compound & space group & system & functional & remark & result \\
\hline
diamond-cubic Ge & Fd-3m & S on Ge's site next to interstitial O, in its lowest form at each charge & DD-r²SCAN & - & transition level above valence band (+1/0) 0.41 eV; pressure coefficient of the transition level's height above the valence band (+1/0) -14 meV/GPa; pressure coefficient of the transition level's depth below the conduction band (+1/0) 63 meV/GPa \\
Si(110)/SiO₂/HfO₂ stack & - & Hf atom (bonded to 6 O at 1.86 to 2.57 Å; 2.5 Å from the defect's centre; 2.2 Å into the amorphous HfO2 from the SiO2/HfO2 interface nearest the channel's lower face) at interstitial H (charge +1; 1.2 Å into the amorphous HfO2 from the SiO2/HfO2 interface nearest the channel's lower face) in a stack & HSE06 ΔSCF & atoms' shifts narrowly missed their lab check; one small model of the interface; a final state kept from drawing electrons into an empty level; the frozen core made Hf's shifts 21% too large in test molecules & core-level Hf 4f binding-energy shift (relative to the mean line inside the amorphous HfO2 without the defect) 0.17 eV \\